DFT results

1. Si: silicon with 4 Si added, in charge state +2, structure 381408: PBEsol energy from the start 0.60 eV